GGA-PBE run on CaF2-type nickel disilicide, biaxially strained by +3% in the (001) plane, cell otherwise fixed finished: density of states within about 0.2 eV of the Fermi level = 0.321 states/eV per atom, mean Fermi velocity = 7.029 10⁵ m/s, energy relative to the unstrained cell = 20.91 meV/atom, mean in-plane stress, positive in tension = 7.689 GPa
GGA-PBE run on Pb2SSe in Imma, orthorhombic (remark: doubtful: the gap is so narrow that the bands may be inverted) finished: hole mass (harmonic mean over directions) = 0.092 m_e
DFT-LDA run on Au2CsSc3Te6 in C2/m, monoclinic, +0.75% [010] uniaxial strain finished: energy relative to the unstrained cell = 0.222 meV/atom, uniaxial stress, positive in tension = 0.349 GPa
rSCAN run on tin(IV) oxide in P3221, trigonal (remark: doubtful: it includes the strain energy of another functional's geometry) finished: formation energy = -1.48 eV per atom [experimental value: SnO2 (rutile, P42/mnm): formation enthalpy = -138.8 kcal/mol]
PBE+D3(BJ) run on CdFHgP in P-6m2, hexagonal finished: density = 7.029 g/cm³, mean distance to the nearest neighbour = 2.491 Å, lattice constant a = 4.315 Å, lattice constant c = 5.319 Å, mean distance from the P site to its 5 nearest neighbours = 2.558 Å
r2SCAN meta-GGA run on Si2TiZr in Pmn21, orthorhombic, -3% [010] uniaxial strain finished: longest distance from Ti to its first shell of neighbours = 2.759 Å, mean transverse strain = 0.832 %
GGA-PBEsol run on MgO6Zn5 in R3, rhombohedral, -2% equibiaxial strain in (0001) finished: calculated band gap = 1.06 eV
DFT-LDA run on La4O9Y2 in R3, rhombohedral (remark: doubtful: it includes the strain energy of another functional's geometry) finished: formation energy = -3.83 eV per atom